{"compound": "monoclinic HfO2(-111) chlorinated to 2.3 Cl/nm² at terminal sites and 6.9 Cl/nm² at bridging sites", "system": "reaction Cl* + Hf(OtBu)4 → OtBu* + HfCl(OtBu)3 (Hf(OtBu)4 = tetrakis(tert-butoxo)hafnium), 1.31 nm² cell", "method": "r2SCAN+rVV10", "remark": "includes the strain of a crowded layer", "interatomic distance across the newly formed O–Hf bond in the relaxed product [angstrom]": 1.92}